Calculated properties

* bilayer of α-In2Se3-type In2Te3 (fourfold side down) in AbBcA CaAbC stacking, site order: bottom to top, uppercase = anion: r2SCAN+rVV10 (remark: not checked against measurements; rough, as the gap is nearly or fully closed; a layer's own planes slip at some shifts, so it may keep its form only by symmetry) energy relative to AbBcA BcCaB stacking 7.81 meV per unit cell, electrostatic potential step (vacuum above minus below) -1848.9 mV, electron transfer from the lower layer to the upper -3.81 ×10¹² cm⁻²